DFT results

- InGaZnO4 (amorphous, 6.9 surface OH per nm²), O atom (bonded to C and Si; accepting an H bond from O; one of 3 alike) of intact adsorbed Si(OEt)4, adsorption density 0.86 nm⁻²: r2SCAN ΔSCF on r2SCAN+rVV10 geometries (remark: its lab check passed, but had no case like this; one small patch, and a learned potential made the glass; the surface is metastable, as it has a lower form; partly dissociated, with a bond stretched by over 18%; a bond of the surface opens) O 1s core ionization energy (relative to the vacuum level of the surface with no adsorbate, calibrated using one experimental peak) 536.11 eV, O 1s core-level shift with respect to the substrate line 1.56 eV, O 1s XPS shift due to initial-state effects, measured from the substrate's own peak 0.11 eV, O 1s core-level shift from the substrate line (final-state part only) 1.45 eV
- the reaction CH2CHCC* → CHCHCC* + H* on Al/Ir-terminated IrAl(110): rev-vdW-DF2 (remark: this method missed its lab check) energy barrier for the surface reaction from the adsorbed initial state 0.44 eV
- reaction GeH2(GeH3)-GeH3 + H2F3⁻ (Ge-Ge cleavage, aqueous, Ge cluster model), with 3 extra explicit water molecules and 1 M etchant, via a direct route with no adduct, other than the lowest route identified: PBE0-D3(BJ)/SMD//B3LYP-D4 (remark: this method missed its lab check; ωB97M-V's barriers for Ge and SiGe are far above those from measured etch rates) activation free energy at 25 °C (largest rise from the reactants or any earlier minimum) 155.6 kJ mol⁻¹
- SiO2-covered Si3N4 (model 2), N atom (bonded to 3 Si at 1.75 to 1.79 Å; 1.8 Å from the defect's centre; 1.3 Å into the amorphous Si3N4 from the interface) at a Si dangling bond (backed by three N) (charge 0; spin moment 1 μB; 2.4 Å into the amorphous Si3N4 from the interface) in a stack: r2SCAN ΔSCF on HSE06 geometries (remark: atoms' shifts narrowly missed their lab check; one small model of the interface; the mean of any spin-split line) N 1s chemical shift relative to the same atom in the absence of the defect -0.03 eV
- substitutional Ta at a top-layer Si site of the Si-terminated TaSi2(10-12) surface: rev-vdW-DF2 height of the tantalum atom over the uppermost atoms of the pristine surface 0.29 Å, deviation of the tantalum atom from the regular lattice position 0.70 Å, d_min(Ta–Si) 2.53 Å, shortest distance from the Ta atom to another Ta atom 2.63 Å, Bader charge on Ta 0.30 e, maximum host-atom displacement Δr_max 0.19 Å
- reaction NbCl5(g) + 11/2 SiHCl3(g) + H2(g) → NbSi2(s) + 7/2 SiCl4(g) + 15/2 HCl(g): ωB97M(2) with measured sublimation enthalpies and rev-vdW-DF2's formation energy of the solid (remark: the same calculation in ωB97M-V missed its lab check) reaction enthalpy at 298 K 2.69 eV
- gas-phase reaction Si(CH3)3(OC(CF3)(CHC(CF3)(O))) → Hhfac + Si(CH2)(CH3)2, Hhfac: hexafluoroacetylacetone (enol): PBE0-D3(BJ) (remark: not checked against measurements) heat of reaction, ΔH, at 298 K 286.8 kJ mol⁻¹, ΔS_rxn (298 K, 1 bar) 171 J/(mol K)
- AlRh in Pm-3m, free-standing [100] nanowire (d = 0.95 nm), 16 atoms per unit cell, composition Al8Rh8: PBEsol + non-self-consistent spin-orbit coupling on rescaled r2SCAN geometries density of states at the Fermi level 0.386 states/(eV atom)
- gas-phase dissociative ionization e⁻ + MoCp(OH) → MoCp + OH⁺ + 2 e⁻: PBE0-D3(BJ)//ωB97X-D3(BJ) (remark: not checked against measurements) thermochemical threshold at 0 K 18.18 eV
- diamond cubic Si, Bi_Si-Cl_i complex, charge 0, C1 but nearly Cs symmetry, local vibrational mode: the only one, mostly of atoms other than the defect's Cl: RPBE at r2SCAN's lattice (remark: may depend on the cell's size and k-points) harmonic frequency ω 526 cm⁻¹
- a parallel bilayer of MoSe2 on WSe2 in AbA CaC stacking, sites lettered from the bottom, anions in capitals, strained to a common lattice, in an applied vertical field D/ε0, positive upward, atoms held fixed, steps are vacuum above minus below, without the applied field's own drop: LDA (remark: not checked against measurements) electrostatic potential step Δφ at 2 V/nm 2271.3 mV
- Au in Fm-3m, Mo_Au: PBEsol + defect scattering theory (remark: the functionals differ widely) dilute-limit defect resistivity per at.% 15.3 μΩ cm per at.%
- aqueous cleavage of the Si-Si bond of Si(OH)-Si under the dimer of a nine-atom cage cut from Si(100) and capped with H (a cluster model of silicon) by F⁻, 3 additional explicit water molecules, 1 M etchant, associative mechanism: ωB97M-V/SMD//B3LYP-D4 (remark: this method missed its lab check; the change with temperature is unreliable) activation free energy at 80 °C (largest rise from the reactants or any earlier minimum) 59.7 kJ mol⁻¹, log10 of the pseudo-first-order Eyring rate constant per bond in s⁻¹ at 80 °C and 1 mol/L etchant 4.0
- a single Ir adatom at an A step (with a square microfacet), with Ge in every second site of its edge, of Ir(111): RPBE (remark: the same calculation in r2SCAN+rVV10 missed its lab check on metal adatoms; the adatom is metastable, as it's lower once it enters or rearranges the surface; the added element's arrangement is assumed) Ead at the lower side of the step edge (isolated-atom reference, negative = stable) -5.910 eV
- α-cristobalite SiO2(101) with 4.9 F per nm², etch step (*O)2SiF2 + CF4(g) → (*O)SiF3 + *OCF3 (CF4 breaking the Si-O back bond; once the site has reacted with 1 HF), 1.63 nm² cell: transition-state theory on HSE06-D3(BJ)//r2SCAN+rVV10 with a CCSD(T) cluster correction (remark: r2SCAN+rVV10 missed its lab check on barriers) log10 of the elementary-step rate per free surface site in s⁻¹ from the gas at p = 1 Torr and T = 25 °C -59.4, log10 of the elementary-step rate per free surface site in s⁻¹ from the gas at p = 1 Torr and T = 250 °C -33.2, log10 of the elementary-step rate per free surface site in s⁻¹ from the gas at p = 1 Torr and T = 600 °C -19.1, log10 of the rate constant in s⁻¹ for reaction from the adsorbed state at 25 °C -51.2, log10 of the rate constant in s⁻¹ for reaction from the adsorbed state at 250 °C -24.3
- gas-phase reaction ZnEt2 + H2O → ZnEt(OH) + C2H6: PBE0-D3(BJ) (remark: not checked against measurements; the barrier from the reactants' complex may be much higher) ΔH‡ (298 K), one step, relative to separated reactants 65.6 kJ mol⁻¹, ΔS^‡ of the elementary step at 298 K and 1 bar, vs. separated reactants -144 J/(mol K)